rhombohedral TiMo<sub>4</sub> (R-3m, rhombohedral), (0001) surface plane, 9.1 Å film; DFT (PBEsol); surface energy 3.08 J/m2
trigonal ordered In<sub>0.5</sub>Al<sub>1.5</sub>NP (P3m1, trigonal), (11-20) surface plane, 5.3 Å film; PET-MAD-S 1.6 (machine-learned potential); surface energy 0.56 J/m2
RaCd2P2 (P-3m1), (11-20) surface, 6.6 Å film; DFT (PBEsol); surface energy 0.64 J/m2
orthorhombic Ba<sub>2</sub>Sr<sub>3</sub>Pd (Immm, orthorhombic), (100) surface plane, 11.0 Å film; HSEsol (remark: doubtful: it includes the strain energy of another functional's geometry); surface energy 0.47 J/m2
trigonal InSnBi (P3m1, trigonal), (11-20) surface plane, 3.4 Å film; r²SCAN+SOC (remark: doubtful: it includes the strain energy of another functional's geometry); surface energy 0.31 J/m2
CsTl4I5 (Immm), (001) surface, 12.5 Å film; GAM (remark: doubtful: it includes the strain energy of another functional's geometry); surface energy 0.14 J/m2
Ti2Rh (I4/mmm), (110) surface, 10.7 Å film; DFT (PBEsol); surface energy 2.37 J/m2
rhombohedral RbScS<sub>2</sub> (R-3m, rhombohedral), (11-20) surface plane, 7.6 Å film; DFT (PBEsol); surface energy 0.51 J/m2
tetragonal Sc<sub>2</sub>ZrCo<sub>3</sub> (P4/mmm, tetragonal), (101) surface plane, 11.8 Å film; HSE06 hybrid DFT (remark: doubtful: it includes the strain energy of another functional's geometry); surface energy 2.19 J/m2
monoclinic MgPb<sub>3</sub>S<sub>3</sub>Se (Cm, monoclinic), (010) surface plane, 10.2 Å film; HISS (remark: doubtful: it includes the strain energy of another functional's geometry); surface energy 0.41 J/m2
tetragonal indium monophosphide (InP) (P4<sub>2</sub>/mnm, tetragonal), (001) surface plane, 18.7 Å film; r²SCAN+D3(BJ); surface energy 0.82 J/m2 [measured: InP (F-43m): surface energy 0.86 J/m² (single crystal, (110) face, indentation bend fracture)]
triclinic Sn<sub>2</sub>HgBi<sub>2</sub> (P-1, triclinic), (001) surface plane, 11.5 Å film; DFT (PBEsol); surface energy 0.51 J/m2
tetragonal Hf<sub>5</sub>Te<sub>4</sub> (I4/m, tetragonal), (110) surface plane, 15.0 Å film; DFT (PBEsol); surface energy 0.64 J/m2
rhombohedral YRhAl<sub>4</sub>Ge<sub>2</sub> (R-3m, rhombohedral), (11-20) surface plane, 8.2 Å film; optB88-vdW (remark: doubtful: it includes the strain energy of another functional's geometry); surface energy 1.33 J/m2
orthorhombic SrCa<sub>5</sub>Zn<sub>6</sub> (Cmmm, orthorhombic), (010) surface plane, 7.8 Å film; HSE06 hybrid DFT (remark: doubtful: it includes the strain energy of another functional's geometry); surface energy 0.71 J/m2
tetragonal Pb<sub>3</sub>Sn<sub>2</sub>SSe<sub>4</sub> (I4/mmm, tetragonal), (100) surface plane, 4.2 Å film; r²SCAN+rVV10; surface energy 0.30 J/m2
trigonal ScAu<sub>2</sub>AgGa<sub>2</sub> (P-3m1, trigonal), (11-20) surface plane, 8.9 Å film; r²SCAN+SOC (remark: doubtful: it includes the strain energy of another functional's geometry); surface energy 1.13 J/m2
Cu5Al (P-62m), (10-10) surface, 15.3 Å film; r2SCAN meta-GGA; surface energy 1.85 J/m2
cubic ordered Mg<sub>0.5</sub>Zn<sub>0.5</sub>La (Fm-3m, cubic), (110) surface plane, 10.7 Å film; r2SCAN meta-GGA; surface energy 0.80 J/m2
LiSrBi (P4/nmm), (100) surface, 7.2 Å film; PBEsol+D3 (remark: doubtful: it includes the strain energy of another functional's geometry); surface energy 0.89 J/m2
Mg4ScSe5 (I4/mmm), (100) surface, 3.8 Å film; DFT (PBEsol); surface energy 0.70 J/m2
tetragonal MgNiSi (P4/nmm, tetragonal), (100) surface plane, 3.8 Å film; HSE06 hybrid DFT (remark: doubtful: it includes the strain energy of another functional's geometry); surface energy 1.28 J/m2
SmTl3 (Pm-3m), (111) surface, 8.2 Å film; DFT (PBEsol); surface energy 0.64 J/m2
trigonal CoPd (P-3m1, trigonal), (10-10) surface plane, 9.1 Å film; DFT (PBEsol); surface energy 2.01 J/m2